Simulation summary

With DFT-HSE06, we obtain for Cu3Au2Sn in No. 12 (-3% biaxial strain in the (010) plane) a calculated electronic band gap of 0.00 eV.
With PET-MAD-S 1.6 (machine-learned potential), we obtain for Sc6As3Te2Se in C2/m a heat of formation of -1.59 eV/atom.